Computed values

With r²SCAN with HSE06 band edges, we obtain for Mg$_{\mathrm{Ga}}$ in GaVO$_4$ (Cmcm) (defect formation energy minimized over growth conditions) (remark: further charges may be stable) a formation energy at the VBM for charge state +1 of 2.16 eV, a formation energy at the VBM for charge state 0 of 2.16 eV and a formation energy at the VBM for charge state -1 of 2.85 eV.
Calculations on As$_{\mathrm{Se}}$ in TeSe$_2$ (R$\bar{3}$m) (defect formation energy minimized over growth conditions) with r²SCAN+rVV10 with HSE06 band edges yield a formation energy at the VBM for charge state +3 of 0.44 eV, a formation energy at the VBM for charge state +2 of 0.64 eV and a formation energy at the VBM for charge state -1 of 1.29 eV.
With r²SCAN+rVV10 with HSE06 band edges, we obtain for Se$_{\mathrm{Te}}$ in Cd$_4$TeSe$_3$ (P$\bar{4}$3m) (defect formation energy minimized over growth conditions) a formation energy at the VBM for charge state 0 of -0.07 eV.
With r²SCAN+rVV10 with HSE06 band edges, we obtain for F$_{\mathrm{S}}$ in TlNdS$_2$ (R$\bar{3}$m) (defect formation energy minimized over growth conditions) a formation energy at the VBM for charge state +1 of 0.24 eV and a formation energy at the VBM for charge state 0 of 2.14 eV.